Computed values

DFT (PBEsol) gives V_{Ga}^{0} (site 1 of 5) in Ga5AlAs6 (space group #156) (supercell size: 48 atoms) a mean outward shift of the defect site's first shell of neighbours of -0.269 Å and a largest shift of a host atom of 0.363 Å. DFT (PBEsol) predicts that Sn_{Si}^{0} (next to 1 Ge and 3 Si) in ordered Sn0.125Ge0.4375Si0.4375 (space group #5) (supercell size: 32 atoms) has a mean outward shift of the defect site's first shell of neighbours of 0.170 Å and a largest shift of a host atom of 0.189 Å.